{"compound": "Ge1 Ni1 Pt2", "space_group": "Fmmm, no. 69", "method": "HSE", "calculated band gap [eV]": 0.00}
{"compound": "Y8Ge3PTe4", "space_group": "R-3m", "method": "r2SCAN+rVV10", "calculated band gap [eV]": 0.00}
{"compound": "K7 Nb1 P4", "space_group": "Pmn21, no. 31", "method": "HSE", "calculated band gap [eV]": 2.12}
{"compound": "C16H12N2O5Zn", "space_group": "P21, no. 4", "method": "HSE", "calculated band gap [eV]": 3.63}
{"compound": "AgTa4S8", "space_group": "P63/mmc", "method": "HSE", "calculated band gap [eV]": 0.00}
{"compound": "O4 S1 Te1", "space_group": "Ima2, no. 46", "method": "HSE", "calculated band gap [eV]": 4.35}
{"compound": "Ge1 I1 K1 O6", "space_group": "P312, no. 149", "method": "HSE", "calculated band gap [eV]": 4.64}
{"compound": "SrCo2C2", "space_group": "I4/mmm", "method": "HSE", "calculated band gap [eV]": 0.00}